Simulation summary

At the r²SCAN ΔSCF on r²SCAN+rVV10 geometries level, a surface F atom (bonded to 3 Zn; 1.8 Å below the adsorbate-free surface's top heavy atom) beside reacted ClF3 (split into ClF2 (on O and Zn) and F (on Zn)) on wurtzite ZnO(10-10) bearing 11.9 F per nm² after fluorination (surface coverage 0.75 nm⁻²) (remark: its lab check passed, but had no case like this; the surface is metastable, as it has a lower form; other products may be lower) shows a F 1s binding energy (referenced to the vacuum level of the adsorbate-free surface, calibrated to one measured line) of 691.72 eV.
At the PBEsol ΔSCF on r²SCAN+rVV10 geometries level, an F atom (bonded to Hf; one of 4 alike) of intact adsorbed HfF4 on (0001)-oriented β-Si3N4 with 6.0 F per nm² and 6.0 NH per nm² (surface coverage 0.67 nm⁻²) (remark: its lab check passed, but had no case like this) shows a F 1s binding energy (referenced to the vacuum level of the adsorbate-free surface, calibrated to one measured line) of 690.97 eV.
At the PBEsol ΔSCF on r²SCAN+rVV10 geometries level, an F atom (in C4F5; bonded to C; F-C 1.36 Å) of reacted hexafluorobutadiene (split into C4F5 (on O) and F (on Hf)) on aminated monoclinic HfO2(001), with 3.8 bridging NH2 and 3.8 bridging OH per nm² (coverage 0.95 per nm²) (remark: its lab check passed, but had no case like this; the surface is metastable, as it has a lower form; other products may be lower; less sure, as electrons probably drifted into a level that the hole pulls down) shows a F 1s binding energy (referenced to the vacuum level of the adsorbate-free surface, calibrated to one measured line) of 691.63 eV.
At the PBEsol ΔSCF on r²SCAN+rVV10 geometries level, an F atom (in F2Ge; bonded to Ge; one of 2 alike) of the adsorbed product of the step O-H* + O-GeF3* → (O)2GeF2* + HF (earlier: GeF4 binds at O-H and loses F as HF) on a-SiO2 with OH coverage of 4.1 nm⁻² (surface coverage 0.69 nm⁻²) (remark: its lab check passed, but had no case like this; one small patch, and a learned potential made the glass; the surface is metastable, as it has a lower form; the product may have lower forms) shows a F 1s binding energy (referenced to the vacuum level of the adsorbate-free surface, calibrated to one measured line) of 692.71 eV.
According to r²SCAN ΔSCF on r²SCAN+rVV10 geometries, an F atom (in C4F6; bonded to C; F-C 1.39 Å; one of 3 alike) of reacted hexafluorobutadiene (inserted into a surface Ge-Si bond) on Si0.5Ge0.5(100) surface with OH bound to the Si atom and H to the Ge atom of each dimer, on alternating sides of the row (surface coverage 0.82 nm⁻²) (remark: its lab check passed, but had no case like this; one random arrangement of the alloy; other products may be lower) has a F 1s binding energy (referenced to the vacuum level of the adsorbate-free surface, calibrated to one measured line) of 691.26 eV.
According to PBEsol ΔSCF on r²SCAN+rVV10 geometries, an F atom (bonded to Ti of the surface) of adsorbed atomic F on TiN(111) with a complete NH monolayer at the would-be N positions (surface coverage 1.08 nm⁻²) (remark: its lab check passed, but had no case like this; an idealized termination; a bond of the surface opens; the hole is probably overscreened in this small cell) has a F 1s core-level binding energy (CLBE, Fermi-level reference, aligned to one measured peak) of 685.57 eV.
At the PBEsol ΔSCF on r²SCAN+rVV10 geometries level, an F atom (bonded to 3 La of the surface) of reacted ClF3 (split into ClF2 (on La) and F (on La)) on hydroxylated hexagonal La2O3(0001), with 10.0 OH per nm² (coverage 0.83 per nm²) (remark: its lab check passed, but had no case like this; one of several forms of this termination; the surface is metastable, as it has a lower form; other products may be lower; a little less sure, as it converged slowly) shows a F 1s binding energy (referenced to the vacuum level of the adsorbate-free surface, calibrated to one measured line) of 687.49 eV.
According to RPBE ΔSCF on r²SCAN+rVV10 geometries, an F atom (bonded to W, and to Al of the surface; one of 3 alike) of intact adsorbed WF6 on bare Al(111) slab (surface coverage 0.91 nm⁻²) (remark: its lab check passed, but had no case like this; partly dissociated, with a bond stretched by over 18%; at best metastable, as a reacted form is lower) has a F 1s core-level binding energy (CLBE, Fermi-level reference, aligned to one measured peak) of 685.02 eV.
According to RPBE ΔSCF on r²SCAN+rVV10 geometries, an F atom (bonded to 3 Ta of the surface; one of 2 alike) of reacted NF3 (split into N (on Ta) and 3 × F (on Ta)) on bare Ta(110) slab (surface coverage 0.81 nm⁻²) (remark: its lab check passed, but had no case like this; other products may be lower) has a F 1s core-level binding energy (CLBE, Fermi-level reference, aligned to one measured peak) of 685.63 eV.
According to HSE06 ΔSCF on r²SCAN+rVV10 geometries, an F atom (bonded to C; accepting an H bond from O; one of 3 alike) of intact adsorbed hexafluorobutadiene on hydroxylated monoclinic ZrO2(-111), with 4.5 bridging OH per nm² (coverage 0.75 per nm²) (remark: its lab check passed, but had no case like this; less sure, as electrons probably drifted into a level that the hole pulls down) has a F 1s binding energy (referenced to the vacuum level of the adsorbate-free surface, calibrated to one measured line) of 691.48 eV.
At the r²SCAN ΔSCF on r²SCAN+rVV10 geometries level, an F atom (bonded to Mg of the surface; one of 2 alike) of reacted NF3 (split into FN (on Mg and O) and 2 × F (on Mg)) on clean MgO(100) (surface coverage 0.71 nm⁻²) (remark: its lab check passed, but had no case like this; other products may be lower; less sure, as electrons probably drifted into a level that the hole pulls down) shows a F 1s binding energy (referenced to the vacuum level of the adsorbate-free surface, calibrated to one measured line) of 686.86 eV.
According to HSE06 ΔSCF on r²SCAN+rVV10 geometries, an F atom (in F4Mo; bonded to Mo; F-Mo 1.85 Å; one of 2 alike) of reacted MoF6 (split into F4MoO (with O from the slab, on O and Ti) and 2 × F (on Ti)) on bare (110) surface of rutile TiO2 (surface coverage 0.87 nm⁻²) (remark: its lab check passed, but had no case like this; other products may be lower) has a F 1s binding energy (referenced to the vacuum level of the adsorbate-free surface, calibrated to one measured line) of 690.11 eV.
At the PBEsol ΔSCF on r²SCAN+rVV10 geometries level, an F atom (bonded to N; one of 3 alike) of intact adsorbed NF3 on bare W(110) slab (surface coverage 0.88 nm⁻²) (remark: its lab check passed, but had no case like this; at best metastable, as a reacted form is lower) shows a F 1s core-level binding energy (CLBE, Fermi-level reference, aligned to one measured peak) of 685.97 eV.
According to r²SCAN ΔSCF on r²SCAN+rVV10 geometries, an F atom (bonded to W; one of 6 alike) of intact adsorbed WF6 on (10-10) surface of AlN with one NH2 group bound to each outermost aluminum atom and one hydrogen atom to each outermost nitrogen atom (surface coverage 1.08 nm⁻²) (remark: its lab check passed, but had no case like this; at best metastable, as a reacted form is lower; a bond of the surface opens) has a F 1s binding energy (referenced to the vacuum level of the adsorbate-free surface, calibrated to one measured line) of 688.39 eV.
According to HSE06 ΔSCF, an added F atom (bonded to 1 Si at 1.61 Å; 2.1 Å into the amorphous SiO2 from the interface) at an O vacancy with added 2 F (charge 0; 1.8 Å into the amorphous SiO2 from the interface) in a stack of simulation model 2 of a non-crystalline SiO2 layer over non-crystalline InGaZnO4 (remark: atoms' shifts narrowly missed their lab check; one small model of the interface) has a F 1s core-electron binding energy (CEBE) relative to Ev of amorphous InGaZnO4, after one-point calibration to experiment of 684.02 eV.
According to HSE06 ΔSCF, an added F atom (bonded to 1 H at 0.94 Å; 1.7 Å into the amorphous SiO2 from the interface at the Si face (0001) of 4H-SiC) at a regular C-C bond with added F (charge +1; 0.2 Å into the 4H-SiC from the interface at the Si face (0001) of 4H-SiC) in a stack of SiO2/4H-SiC stack with (0001) and (000-1) interfaces (model 4) (remark: atoms' shifts narrowly missed their lab check; one small model of the interface; the passivant doesn't stay bonded at the defect; a bond of the stack has broken; the named bond stays whole, and another breaks) has a binding-energy separation between the F 1s core level and the 4H-SiC VBM (calibrated with one measured line) of 684.77 eV.
At the PBEsol ΔSCF on r²SCAN+rVV10 geometries level, an F atom (bonded to 3 Ta of the surface; one of 2 alike) of reacted MoF6 (split into F4Mo (on Ta) and 2 × F (on Ta)) on bare θ-TaN(0001), ending in Ta (surface coverage 1.12 nm⁻²) (remark: its lab check passed, but had no case like this; the surface is metastable, as it has a lower form; other products may be lower) shows a F 1s core-level binding energy (CLBE, Fermi-level reference, aligned to one measured peak) of 685.91 eV.
According to r²SCAN ΔSCF on HSE06 geometries, an added F atom (bonded to 1 Si at 1.58 Å; 3.9 Å into the amorphous Si4O5N2 from the interface) at an O vacancy with added 2 F (charge 0; 1.5 Å into the amorphous Si4O5N2 from the interface) in a stack of Si4O5N2 on (001) silicon (remark: atoms' shifts narrowly missed their lab check; one small model of the interface) has a F 1s BE (vs. Si VBM, calibrated to one measured peak) of 686.06 eV.
According to HSE06 ΔSCF, an added F atom (bonded to 2 Hf at 2.13 to 2.17 Å with an angle of 101°; 1.2 Å into the amorphous HfO2 from the interface) at an O vacancy with added F (charge +1; 1.2 Å into the amorphous HfO2 from the interface) in a stack of amorphous HfO2/amorphous SiO2 heterostructure (remark: atoms' shifts narrowly missed their lab check; one small model of the interface; includes a wider rearrangement of the stack) has a F 1s core-electron binding energy (CEBE) relative to Ev of amorphous HfO2, after one-point calibration to experiment of 683.09 eV.
According to HSE06 ΔSCF on r²SCAN+rVV10 geometries, an F atom (in F5W; bonded to W; F-W 1.88 Å; one of 4 alike) of the adsorbed product of the step S-H* + WF6 → S-WF5* + HF on germanium (100) surface (2×1) whose dimers each carry one hydrogen atom and one SH group, with all the groups on the same side of the row (surface coverage 0.78 nm⁻²) (remark: its lab check passed, but had no case like this; the product may have lower forms; less sure, as electrons probably drifted into a level that the hole pulls down) has a F 1s binding energy (referenced to the vacuum level of the adsorbate-free surface, calibrated to one measured line) of 690.12 eV.
According to PBEsol ΔSCF on r²SCAN+rVV10 geometries, an F atom (bonded to W, and to Ga of the surface; F-W 2.07 Å, F-surface Ga 1.98 Å) of intact adsorbed WF6 on clean GaN(10-10) (surface coverage 1.01 nm⁻²) (remark: its lab check passed, but had no case like this; partly dissociated, with a bond stretched by over 18%) has a F 1s binding energy (referenced to the vacuum level of the adsorbate-free surface, calibrated to one measured line) of 690.48 eV.
At the PBEsol ΔSCF on r²SCAN+rVV10 geometries level, an F atom (bonded to Mo; F-Mo 1.86 Å) of intact adsorbed MoF6 on bare β-Ga2O3 (010) surface (surface coverage 0.73 nm⁻²) (remark: its lab check passed, but had no case like this; the surface is metastable, as it has a lower form; partly dissociated, with a bond stretched by over 18%; at best metastable, as a reacted form is lower; a bond of the surface opens; less sure, as electrons probably drifted into a level that the hole pulls down) shows a F 1s binding energy (referenced to the vacuum level of the adsorbate-free surface, calibrated to one measured line) of 689.90 eV.
At the HSE06 ΔSCF on r²SCAN+rVV10 geometries level, an F atom (in a molecule with no bond to the surface; bonded to Cl; accepting 2 H bonds from O; one of 2 alike) of intact adsorbed ClF3 on hydroxylated α-Al2O3(0001) surface with 15.3 bridging OH groups per nm² (surface coverage 0.73 nm⁻²) (remark: its lab check passed, but had no case like this; less sure, as electrons probably drifted into a level that the hole pulls down) shows a F 1s binding energy (referenced to the vacuum level of the adsorbate-free surface, calibrated to one measured line) of 689.31 eV.
At the PBEsol ΔSCF on HSE06 geometries level, an added F atom (bonded to 1 Si at 1.59 Å; 2.0 Å into the amorphous SiO2 from the interface) at a Si dangling bond (backed by two O and one Si) with added F (charge 0; 1.7 Å into the amorphous SiO2 from the interface) in a stack of SiO2 on (110) silicon (remark: atoms' shifts narrowly missed their lab check; one small model of the interface) shows a F 1s BE (vs. Si VBM, calibrated to one measured peak) of 685.90 eV.